DFT results

crystal & space group & case & theory & result & expt. \\
\hline
Hf$_3$V$_4$N$_7$ & C2/m & - & r2SCAN & ΔE$_f$ -1.48 eV per atom & - \\
SrCa3Cu4 & P3m1 & - & optB88-vdW & density of states within about 0.2 eV of the Fermi energy 0.556 states/eV per atom & - \\
MoAg$_2$ & Immm & - & EAM (force field) & volume per atom 17.3 Å³ per atom & - \\
6R-TaSe2 & R3m & at 4.5 GPa & r2SCAN+D3(BJ) & density of states within about 0.2 eV of the Fermi energy 0.537 states/eV per atom & - \\
Ce$_2$NOCl & P3m1 & - & PBEsol & elastic stiffness coefficient c$_{13}$ 37.81 GPa; elastic stiffness coefficient c$_{33}$ 88.83 GPa; elastic stiffness coefficient c$_{44}$ 43.61 GPa; largest single-site spin moment (m$_{max}$) 0.787 μ_B; Voigt-Reuss-Hill Poisson ratio ν$_{VRH}$ 0.270; polycrystalline longitudinal elastic wave velocity v$_l$ 4.556 km s⁻¹ & - \\
Ba4Hf3S10 & I4/mmm & - & PBEsol & volume per atom 25.3 Å³ per atom & - \\
Ag$_3$TaSeTe$_3$ & R3m & - & PET-OMat-S (machine-learned potential) & G$_H$ 15.50 GPa; E$_{VRH}$ 41.53 GPa; elastic stiffness coefficient c$_{11}$ 54.57 GPa; elastic stiffness coefficient c$_{12}$ 23.68 GPa; elastic stiffness coefficient c$_{13}$ 33.86 GPa; elastic stiffness coefficient c$_{33}$ 134.6 GPa & - \\
zirconium dodecaboride (ZrB$_{12}$) & Fm$\bar{3}$m & +2.4% (111) biaxial strain, out-of-plane dimension fixed & HSE06 & density of states within about 0.4 eV of the Fermi energy 0.089 states/eV per atom; strain energy 17.74 meV atom⁻¹; average in-plane stress (σ$_{xx}$ + σ$_{yy}$)/2 (tensile > 0) 14.65 GPa & - \\
LiC$_2$O$_2$ & C2/m & - & evGW0@r2SCAN & calculated lowest direct band-gap energy E$_{dir}$ 5.987 eV & - \\
silicon(IV) oxide (SiO$_2$) & Ia$\bar{3}$d & under biaxial strain of -0.75% in the (111) plane & PBEsol & unit-cell edge length a 13.54 Å; mass per unit volume 1.928 g/cm3; mean nearest-neighbour distance 1.615 Å; minimum distance from O to its nearest neighbors 1.614 Å; distance from O to its farthest first-shell neighbor 1.621 Å; ε$_{zz}$ (z normal to the (111) plane) 0.745 % & unstrained SiO2 (amorphous, fused quartz): density = 2200 kg/m³ (298 K) \\
orthorhombic CsPbBr3 & Pnma & -2.4% uniaxial strain along [010], other dimensions held & SOGGA11-X & calculated lowest direct band-gap energy E$_{dir}$ 5.449 eV; median optical transition energy E$_{med}$ 8.993 eV & - \\
Sc$_5$Sb$_4$S & Immm & - & r2SCAN & ΔE$_f$ -1.28 eV per atom & - \\